Task: estimate the r²SCAN result for Al_N in the TiN(001)/m-HfO₂(010)/TiN(001) stack with 7.5 excess O per nm² (in the interfacial atomic layer of the electrode at interface 1, 5 Ti nearest neighbours, areal density 9.4×10¹³ cm⁻²) (remark: one site in one model; the defect moves or rebonds away from this site; includes another atom's leaving its site).
Answer: minimum bond length at the Al atom (Al–O bond) 1.85 Å and Bader charge of the Al atom 2.54 e